Task: estimate the PET-OMat-S+D3(BJ) (machine-learned potential) result for HfPtSi (Pnma) (+0.5% biaxial strain in the (001) plane).
Answer: softest optical mode frequency at q = 0 (negative if unstable) 83.01 cm-1

Q: What does EAM (force field) give for FePt2Ni (P-6m2)?
A: The softest optical mode frequency at q = 0 (negative if unstable) is 48.17 cm-1.